Simulation summary

When Cd on Al's site in wurtzite AlN [P63mc] (charge -1, no free-carrier scattering, averaged over directions) is calculated with r²SCAN + T-matrix and Boltzmann transport (remark: this method missed its lab check on dopants that give free carriers; the defect's scattering is probably a little low), the lattice thermal conductivity κ$_{L}$ (300 K, 1e17 defects/cm³) is 342 W/m-K, the lattice thermal conductivity κ$_{L}$ (300 K, 1e18 defects/cm³) is 325 W/m-K, the κ$_{ph}$ (T = 300 K, n$_{def}$ = 1 × 10¹⁹ cm⁻³) is 262 W/m-K, the phonon thermal conductivity at 300 K and a defect density of 1 × 10²⁰ cm⁻³ is 132 W/m-K and the lattice thermal conductivity (LTC) with 1 × 10^21 defects/cm^3 at T = 300 K is 38.6 W/m-K. We ran DFT-LDA on CaTiO$_{3}$ perovskite ((001) film clamped to the lattice of SrMoO3, space group Pmn21, pseudocubic axes a ≤ b, single domain at 0 K and fixed strain) (remark: the same calculation in r2SCAN+rVV10 missed its lab check; the cell is polar, so this may be a frozen ferroelectric's response; r2SCAN+rVV10 overestimates undoped CaTiO3's permittivity) and found that its out-of-plane differential permittivity averaged over fields from −1 to +1 MV/cm is 43.0, its through-thickness polarization induced by a 1 MV/cm field is 3.72 μC cm⁻² and its electrostatic energy density stored at 1 MV/cm along the film normal is 1.85 J/cm³.